Calculated properties

## reaction Al(CH3)2Cl* → Al(CH3)2* + Cl* on Al-terminated γ-TiAl(110) precovered with 19.0 Ti per nm², periodic surface cell of 1.37 square nanometres
rev-vdW-DF2 results
remark: the saddle has no imaginary mode on a rigid slab; the surface itself rearranges; the layer rearranges into a lower form than its reference
Al-Cl distance in the transition state (breaking bond): 3.16 Å
zero-point correction to the forward barrier: -0.01 eV

## decomposition of chemisorbed or physisorbed Al(CH3)2ClF to surface-bound Al(CH3)2F and Cl on Al/Ru-terminated RuAl(110)
rev-vdW-DF2 results
Al-Cl distance in the transition state (breaking bond): 3.46 Å
magnitude of the transition state's imaginary frequency (rigid slab): 33 cm-1
net Bader charge on the adsorbate in the transition state: -0.54 e
zero-point correction to the forward barrier: -0.01 eV

## AlHCl2* → AlHCl* + Cl* on Al/Cu-terminated θ-CuAl2(101)
rev-vdW-DF2 results
Al-Cl distance in the transition state (breaking bond): 3.15 Å
magnitude of the transition state's imaginary frequency (rigid slab): 67 cm-1
net Bader charge on the adsorbate in the transition state: -0.34 e
zero-point correction to the forward barrier: -0.03 eV

## reaction Al(iPr-amd)Cl* → Al(iPr-amd)* + Cl* on Al-terminated NiAl(100), iPr-amd: N,N'-diisopropylacetamidinate
rev-vdW-DF2 results
Al-Cl distance in the transition state (breaking bond): 2.40 Å
magnitude of the transition state's imaginary frequency (rigid slab): 79 cm-1
zero-point correction to the forward barrier: -0.01 eV